DFT results

Pd₄Au₅ [Immm] was studied in r2SCAN meta-GGA, where its unscreened plasma energy of free electrons equals 6.06 eV, its least unscreened plasma energy over polarisations equals 5.99 eV, its lowest plasmon equals 23.61 eV, its plasmonic quality −ε1/ε2 at 633 nm equals 0.50, its sunlight absorbed by an opaque piece equals 34 % and its daylight through a 10 nm film equals 29 %.

Within r2SCAN meta-GGA, La₂Ni₂Al₃ [C2/m] is found to have a unscreened plasma energy of free electrons of 3.64 eV, a least unscreened plasma energy over polarisations of 3.02 eV, a lowest plasmon of 13.21 eV, a plasmonic quality −ε1/ε2 at 633 nm of 0.00, a sunlight absorbed by an opaque piece of 40 % and a daylight through a 10 nm film of 24 %.

Within r2SCAN+rVV10, RhAu₂Bi₈ [C2/m] is found to have a unscreened plasma energy of free electrons of 3.51 eV, a least unscreened plasma energy over polarisations of 3.26 eV, a lowest plasmon of 12.56 eV, a plasmonic quality −ε1/ε2 at 633 nm of 0.22, a sunlight absorbed by an opaque piece of 34 % and a daylight through a 10 nm film of 16 %.

Mg₂RhGa [P6₃/mmc] was studied in r2SCAN meta-GGA, where its unscreened plasma energy of free electrons equals 5.72 eV, its least unscreened plasma energy over polarisations equals 4.33 eV, its lowest plasmon equals 14.18 eV, its plasmonic quality −ε1/ε2 at 633 nm equals 0.09, its sunlight absorbed by an opaque piece equals 37 % and its daylight through a 10 nm film equals 30 %.

Within r2SCAN meta-GGA, YRuGe [I4/mmm] is found to have a unscreened plasma energy of free electrons of 2.80 eV, a least unscreened plasma energy over polarisations of 1.68 eV, a lowest plasmon of 14.76 eV, a sunlight absorbed by an opaque piece of 48 %, a daylight through a 10 nm film of 18 % and a width of hyperbolic range of 0.00 eV.

Within r2SCAN meta-GGA, BaAuInAl₂ [I4mm] is found to have a unscreened plasma energy of free electrons of 5.06 eV, a least unscreened plasma energy over polarisations of 4.32 eV, a lowest plasmon of 11.41 eV, a plasmonic quality −ε1/ε2 at 633 nm of 0.23, a sunlight absorbed by an opaque piece of 40 % and a daylight through a 10 nm film of 26 %.

Y3Mg2Rh3Zn [Amm2] was studied in r2SCAN meta-GGA, where its unscreened plasma energy of free electrons equals 3.51 eV, its least unscreened plasma energy over polarisations equals 3.27 eV, its lowest plasmon equals 12.51 eV, its plasmonic quality −ε1/ε2 at 633 nm equals 0.16, its sunlight absorbed by an opaque piece equals 38 % and its daylight through a 10 nm film equals 23 %.

Within r2SCAN meta-GGA, La₂Pd₉Bi [P4/mmm] is found to have a unscreened plasma energy of free electrons of 3.02 eV, a least unscreened plasma energy over polarisations of 2.19 eV, a lowest plasmon of 9.83 eV, a sunlight absorbed by an opaque piece of 48 %, a daylight through a 10 nm film of 21 % and a width of hyperbolic range of 0.00 eV.

Within r2SCAN meta-GGA, Ca₈Mg₂Au [C2/m] is found to have a unscreened plasma energy of free electrons of 3.08 eV, a least unscreened plasma energy over polarisations of 3.01 eV, a lowest plasmon of 9.43 eV, a plasmonic quality −ε1/ε2 at 633 nm of 1.4, a sunlight absorbed by an opaque piece of 28 % and a daylight through a 10 nm film of 57 %.

Ti₂Fe₃Sn [P6₃/mmc] was studied in r2SCAN meta-GGA, where its unscreened plasma energy of free electrons equals 2.46 eV, its least unscreened plasma energy over polarisations equals 2.13 eV, its lowest plasmon equals 17.11 eV, its plasmonic quality −ε1/ε2 at 633 nm equals 0.11, its sunlight absorbed by an opaque piece equals 40 % and its daylight through a 10 nm film equals 22 %.

Within r2SCAN meta-GGA, Sc₃Ag₂Zn₄ [C2/m] is found to have a unscreened plasma energy of free electrons of 4.50 eV, a least unscreened plasma energy over polarisations of 3.65 eV, a lowest plasmon of 12.34 eV, a plasmonic quality −ε1/ε2 at 633 nm of 0.57, a sunlight absorbed by an opaque piece of 37 % and a daylight through a 10 nm film of 38 %.

LaRuSi [P4/nmm] was studied in r2SCAN meta-GGA, where its unscreened plasma energy of free electrons equals 3.49 eV, its least unscreened plasma energy over polarisations equals 3.27 eV, its lowest plasmon equals 8.35 eV, its sunlight absorbed by an opaque piece equals 52 %, its daylight through a 10 nm film equals 27 % and its width of hyperbolic range equals 0.00 eV.

Within r2SCAN meta-GGA, Nb₂Pd₉Cu [P4/mmm] is found to have a unscreened plasma energy of free electrons of 2.94 eV, a least unscreened plasma energy over polarisations of 2.10 eV, a lowest plasmon of 8.85 eV, a plasmonic quality −ε1/ε2 at 633 nm of 0.03, a sunlight absorbed by an opaque piece of 37 % and a daylight through a 10 nm film of 12 %.

Within r2SCAN meta-GGA, ordered YCuSn₀.₅Ge₀.₅ [P3m1] is found to have a unscreened plasma energy of free electrons of 1.90 eV, a least unscreened plasma energy over polarisations of 1.19 eV, a lowest plasmon of 14.16 eV, a sunlight absorbed by an opaque piece of 49 %, a daylight through a 10 nm film of 17 % and a width of hyperbolic range of 0.04 eV.

Within r2SCAN+rVV10, Ca₂LaSe₃ [Immm] is found to have a unscreened plasma energy of free electrons of 3.50 eV, a least unscreened plasma energy over polarisations of 3.25 eV, a lowest plasmon of 1.43 eV, a width of clear window above plasmon of 0.12 eV, a sunlight absorbed by an opaque piece of 68 % and a daylight through a 10 nm film of 89 %.

Ca₆MgAg [I4/mmm] was studied in r2SCAN meta-GGA, where its unscreened plasma energy of free electrons equals 4.13 eV, its lowest plasmon equals 9.27 eV, its plasmonic quality −ε1/ε2 at 633 nm equals 2.1, its sunlight absorbed by an opaque piece equals 26 %, its daylight through a 10 nm film equals 63 % and its width of hyperbolic range equals 0.00 eV.

Within r2SCAN meta-GGA, Y₃AlGe₃ [Cmcm] is found to have a unscreened plasma energy of free electrons of 3.12 eV, a least unscreened plasma energy over polarisations of 2.71 eV, a lowest plasmon of 15.18 eV, a sunlight absorbed by an opaque piece of 50 %, a daylight through a 10 nm film of 27 % and a width of hyperbolic range of 0.00 eV.

ZrRh₄Sn₆ [I4̄2m] was studied in r2SCAN meta-GGA, where its unscreened plasma energy of free electrons equals 2.73 eV, its least unscreened plasma energy over polarisations equals 2.43 eV, its lowest plasmon equals 14.56 eV, its sunlight absorbed by an opaque piece equals 50 %, its daylight through a 10 nm film equals 22 % and its width of hyperbolic range equals 0.00 eV.

Nb₃Au₂ [I4/mmm] was studied in r2SCAN meta-GGA, where its unscreened plasma energy of free electrons equals 5.85 eV, its least unscreened plasma energy over polarisations equals 4.19 eV, its lowest plasmon equals 13.54 eV, its plasmonic quality −ε1/ε2 at 633 nm equals 0.40, its sunlight absorbed by an opaque piece equals 34 % and its daylight through a 10 nm film equals 19 %.

La₂Ge₃ [Immm] was studied in r2SCAN meta-GGA, where its unscreened plasma energy of free electrons equals 2.80 eV, its least unscreened plasma energy over polarisations equals 2.29 eV, its lowest plasmon equals 13.57 eV, its plasmonic quality −ε1/ε2 at 633 nm equals 0.04, its sunlight absorbed by an opaque piece equals 44 % and its daylight through a 10 nm film equals 22 %.

ScMnP [P6̄2m] was studied in r2SCAN meta-GGA, where its unscreened plasma energy of free electrons equals 1.92 eV, its least unscreened plasma energy over polarisations equals 1.38 eV, its lowest plasmon equals 18.10 eV, its sunlight absorbed by an opaque piece equals 51 %, its daylight through a 10 nm film equals 29 % and its width of hyperbolic range equals 0.00 eV.

Within r2SCAN meta-GGA, Pt₂AgIn₄ [R3̄m] is found to have a unscreened plasma energy of free electrons of 6.09 eV, a least unscreened plasma energy over polarisations of 4.69 eV, a lowest plasmon of 11.26 eV, a plasmonic quality −ε1/ε2 at 633 nm of 0.93, a sunlight absorbed by an opaque piece of 28 % and a daylight through a 10 nm film of 36 %.

PdPt2In2 [C2/c] was studied in r2SCAN meta-GGA, where its unscreened plasma energy of free electrons equals 5.02 eV, its least unscreened plasma energy over polarisations equals 4.19 eV, its plasmonic quality −ε1/ε2 at 633 nm equals 0.42, its sunlight absorbed by an opaque piece equals 37 %, its daylight through a 10 nm film equals 33 % and its width of hyperbolic range equals 0.00 eV.

Within r2SCAN meta-GGA, U₄Re₇Si₆ [Im3̄m] is found to have a unscreened plasma energy of free electrons of 2.33 eV, a lowest plasmon of 19.27 eV, a sunlight absorbed by an opaque piece of 42 %, a daylight through a 10 nm film of 14 % and a mean interband ε2 from 800 to 2500 nm of 37.